DFT results

Formula, Case, Theory, Remark, Result
clean TiN (100) facet, "reaction [C2H5S]* + Mo(CO)6 → [C2H5S]Mo(CO)5* + CO at a full inhibitor layer of ethanethiol (bound by EtSH → C2H5S* + ½ H2; 5.0 per nm²), lateral cell area: 1.78 nm²", rev-vdW-DF2//r2SCAN+rVV10, not checked against measurements; an unconfirmed saddle; its electronic state is in doubt; other bonds change too, activation barrier relative to the adsorbed state 1.69 eV
"amorphous HfO₂ with 6.7 OH per nm², carrying the product of O-H* + MoO₂Br₂ → O-MoO₂Br* + HBr", "reaction MoO2Br* + H2 → MoHOBr(OH)*, lateral cell area: 1.19 nm²", HSE06-D3(BJ)//r2SCAN+rVV10, not checked against measurements; one patch of a glass that a learned potential made, activation barrier relative to the adsorbed state 1.57 eV; apparent barrier (transition state vs. separated reactants) 1.42 eV; energy of the adsorbed products relative to the separated reactants 0.42 eV